According to r²SCAN+rVV10, a top Al atom (originally bonded to 6 F) carrying 1 Cl (the surface has 1 F fewer) on α-AlF3(01-12) at its sixfold site (1.92 nm² cell) has a Bader charge of the Al atom of 2.63 e, an outward displacement of the Al atom of 0.00 Å, a length of the Al atom's shortest bond to the surface of 1.83 Å and a number of the Al atom's remaining bonds to the surface of 5.